First-principles data

Calculations on zirconium tritelluride (P2_1/m) with vdW-DF3-opt2 yield a net spin moment of 0.00 μB per atom.
Calculations on KTbTl4Pb2 (I4/mmm) with r²SCAN (remark: 4f moments left out) yield a net spin moment of 0.00 μB per atom.